DFT results

Q: What does PET-MAD-S 1.6 (machine-learned potential) give for substitutional Si (Si_Mo) in Mo (1 in 32)?
A: The substitution energy is -0.57 eV.